{"formula": "(001)-oriented polar orthorhombic ZrO2 (space group Pca2_1) between short-circuited (110)-oriented tungsten electrodes", "case": "8 cation planes thick, bcc W strained to fit the film, abrupt single-domain model, polarization counted from cubic fluorite, with 1/2 O removed and 1/2 N added for each outermost cation at its top interface, polarized toward the top interface, at the interface that the polarization points away from", "xc": "r2SCAN+rVV10", "remark": "not checked against measurements", "height of the first electrode layer above the film's outermost cations [angstrom]": 2.78, "electrode rumpling (first atomic layer) [angstrom]": 0.22, "net charge of the nearer electrode half by Bader partitioning, normalised to interface area [e/nm²]": 2.99, "mean QTAIM charge of the outermost O atoms in the film [e]": -1.26, "furthest extent of the film's oxygen beyond its last cation layer towards the electrode [angstrom]": 1.39}
{"formula": "short-circuited TiB2(0001)/ZrO2(001)/TiB2(0001) capacitor with a polar Pca2_1 film and Ti-terminated electrodes", "case": "8 cation planes thick, AlB2-type TiB2 strained to fit the film, abrupt single-domain model, polarization counted from cubic fluorite, at the interface that the polarization points away from", "xc": "r2SCAN+rVV10", "remark": "not checked against measurements; the film became distorted at an interface", "height of the first electrode layer above the film's outermost cations [angstrom]": 2.82, "electrode rumpling (first atomic layer) [angstrom]": 0.11, "net charge of the nearer electrode half by Bader partitioning, normalised to interface area [e/nm²]": 5.87, "mean QTAIM charge of the outermost O atoms in the film [e]": -1.41, "furthest extent of the film's oxygen beyond its last cation layer towards the electrode [angstrom]": 1.62}
{"formula": "a shorted capacitor of polar (Pca21) Hf0.5Zr0.5O2 (111) between Ir(111) electrodes", "case": "6 cation planes thick, ordered alloy, fcc Ir strained to fit the film, abrupt single-domain model, polarization counted from cubic fluorite, with 1 O added for each outermost cation at its top interface, polarized toward the top interface, at the interface that the polarization points away from", "xc": "r2SCAN+rVV10", "remark": "not checked against measurements", "height of the first electrode layer above the film's outermost cations [angstrom]": 2.97, "electrode rumpling (first atomic layer) [angstrom]": 0.14, "net charge of the nearer electrode half by Bader partitioning, normalised to interface area [e/nm²]": 0.97, "mean QTAIM charge of the outermost O atoms in the film [e]": -1.21, "furthest extent of the film's oxygen beyond its last cation layer towards the electrode [angstrom]": 1.03}
{"formula": "a shorted capacitor of polar (Pca21) Hf0.5Zr0.5O2 (111) between Pt(111) electrodes", "case": "6 cation planes thick, ordered alloy, fcc Pt strained to fit the film, abrupt single-domain model, polarization counted from cubic fluorite, with 1/2 O added for each outermost cation at its top interface, polarized away from the top interface, at the interface that the polarization points away from", "xc": "r2SCAN+rVV10", "remark": "not checked against measurements; an electrode reconstructed", "height of the first electrode layer above the film's outermost cations [angstrom]": 3.38, "electrode rumpling (first atomic layer) [angstrom]": 0.77, "net charge of the nearer electrode half by Bader partitioning, normalised to interface area [e/nm²]": 3.76, "mean QTAIM charge of the outermost O atoms in the film [e]": -1.10, "furthest extent of the film's oxygen beyond its last cation layer towards the electrode [angstrom]": 2.23}
{"formula": "(001)-oriented polar orthorhombic HfO2 (space group Pca2_1) between short-circuited (110)-oriented molybdenum electrodes", "case": "10 cation planes thick, bcc Mo strained to fit the film, abrupt single-domain model, polarization counted from cubic fluorite, at the interface that the polarization points away from", "xc": "r2SCAN+rVV10", "remark": "not checked against measurements", "height of the first electrode layer above the film's outermost cations [angstrom]": 2.79, "electrode rumpling (first atomic layer) [angstrom]": 0.27, "net charge of the nearer electrode half by Bader partitioning, normalised to interface area [e/nm²]": 3.14, "mean QTAIM charge of the outermost O atoms in the film [e]": -1.24, "furthest extent of the film's oxygen beyond its last cation layer towards the electrode [angstrom]": 1.48}
{"formula": "O-terminated IrO2(100) / HfO2 (001) (monoclinic, space group P21/c) / O-terminated IrO2(100) capacitor with shorted electrodes", "case": "8 cation planes thick, clamped to the polar phase's lattice, twofold axis a along the polar phase's long axis, rutile IrO2 strained to fit the film, abrupt single-domain model, at the narrower of its two interfaces", "xc": "r2SCAN+rVV10", "remark": "not checked against measurements; the electrode is strained by up to 5.1%; an electrode reconstructed; the film reconstructed here", "height of the first electrode layer above the film's outermost cations [angstrom]": 1.74, "electrode rumpling (first atomic layer) [angstrom]": 0.81, "net charge of the nearer electrode half by Bader partitioning, normalised to interface area [e/nm²]": -1.21, "mean QTAIM charge of the outermost O atoms in the film [e]": -1.15, "furthest extent of the film's oxygen beyond its last cation layer towards the electrode [angstrom]": 1.45}
{"formula": "a shorted capacitor of tetragonal (P4mm) BaTiO3 (001) on SrO-ended SrRuO3(001) and under Pd(001)", "case": "17 cation planes thick, ending in TiO2, cubic perovskite SrRuO3 and fcc Pd strained to fit the film, abrupt single-domain model, polarized away from the top interface, reached by spontaneous reversal from the opposite polarity, at the interface that the polarization points toward", "xc": "r2SCAN+rVV10", "remark": "not checked against measurements", "height of the first electrode layer above the film's outermost cations [angstrom]": 1.87, "electrode rumpling (first atomic layer) [angstrom]": 0.11, "net charge of the nearer electrode half by Bader partitioning, normalised to interface area [e/nm²]": 0.54, "mean QTAIM charge of the outermost O atoms in the film [e]": -1.32, "furthest extent of the film's oxygen beyond its last cation layer towards the electrode [angstrom]": -0.09}
{"formula": "a shorted capacitor of polar (Pca21) Hf0.5Zr0.5O2 (001) between Ti-ended TiN(111) electrodes", "case": "8 cation planes thick, ordered alloy, rock-salt TiN strained to fit the film, abrupt single-domain model, polarization counted from cubic fluorite, with Ta in place of the metal of the electrode's first plane at its top interface, polarized away from the top interface, at the interface that the polarization points away from", "xc": "r2SCAN+rVV10", "remark": "not checked against measurements; the film became distorted at an interface", "height of the first electrode layer above the film's outermost cations [angstrom]": 2.83, "electrode rumpling (first atomic layer) [angstrom]": 0.20, "net charge of the nearer electrode half by Bader partitioning, normalised to interface area [e/nm²]": 5.19, "mean QTAIM charge of the outermost O atoms in the film [e]": -1.34, "furthest extent of the film's oxygen beyond its last cation layer towards the electrode [angstrom]": 1.60}